DFT results

DFT-PBEsol run on monoclinic copper silver niobium oxide (CuAgNb2O6) (P21, no. 4) finished: hole effective mass (harmonic mean over directions) = 2.859 m0, mixing energy relative to CuNbO3 and AgNbO3 in the P21/c structure = 19.38 meV per atom
rVV10 run on monoclinic TaInOBr4 (C2, no. 5), sheet, 4L finished: hole effective mass (harmonic mean over directions) = 0.395 m0
DFT-PBEsol run on orthorhombic ZrCu3NaSe2S2 (Cmm2, no. 35) finished: hole effective mass (harmonic mean over directions) = 0.937 m0
mTASK run on rhombohedral CaSrNaKBr6 (R3, no. 146) (remark: doubtful) finished: hole effective mass (harmonic mean over directions) = 1.623 m0
rVV10 run on InGaSe2 (Pmma), sheet, 2 layers finished: hole effective mass (harmonic mean over directions) = 1.733 m0
optB88-vdW run on triclinic Sn2Hg3RbCsS8 (P1, no. 1) (remark: doubtful) finished: hole effective mass (harmonic mean over directions) = 1.371 m0
hybrid DFT (HSE06) run on Mg6NiO8 (Fm-3m) (remark: doubtful) finished: hole effective mass (harmonic mean over directions) = 1.319 m0
GAM run on BeHg2Te3 (Cmc21) finished: hole effective mass (harmonic mean over directions) = 0.134 m0
DFT-PBEsol run on monoclinic barium copper cadmium sulfide (Ba2Cu2Cd2S5) (C2/m, no. 12) finished: hole effective mass (harmonic mean over directions) = 0.617 m0, G_Hill = 23.92 GPa, VRH-averaged elastic modulus E = 61.49 GPa, Voigt-Reuss-Hill Poisson ratio ν_VRH = 0.285, vL (polycrystal) = 3.850 km/s
DFT (LDA) run on monoclinic AlGa2BAs4 (Cm, no. 8) finished: hole effective mass (harmonic mean over directions) = 0.132 m0
DFT (r2SCAN) run on tetragonal GaAgNaBO4 (I-4, no. 82) (remark: doubtful) finished: hole effective mass (harmonic mean over directions) = 1.720 m0
r²SCAN+D3(BJ)-ATM run on rhombohedral strontium indium gallium oxide (Sr2In3GaO8) (R-3m, no. 166) (remark: doubtful) finished: hole effective mass (harmonic mean over directions) = 1.927 m0
DFT (r2SCAN) run on trigonal barium nickel oxide (BaNiO2) (P3121, no. 152) finished: hole effective mass (harmonic mean over directions) = 1.852 m0, G_Hill = 34.33 GPa, VRH-averaged elastic modulus E = 91.80 GPa, elastic stiffness constant C11 = 132.6 GPa, elastic stiffness constant C12 = 74.25 GPa, elastic stiffness constant C13 = 73.11 GPa
optB88-vdW run on monoclinic barium strontium palladium telluride (BaSr3Pd4Te4) (C2, no. 5) (remark: doubtful: the gap is so narrow that the bands may be inverted) finished: hole effective mass (harmonic mean over directions) = 0.425 m0
DFT (r2SCAN) run on triclinic SnRbCl2I (P-1, no. 2) (remark: doubtful) finished: hole effective mass (harmonic mean over directions) = 0.469 m0
SCAN+rVV10 run on monoclinic TeSe2 (C2, no. 5), sheet, 2L finished: hole effective mass (harmonic mean over directions) = 0.376 m0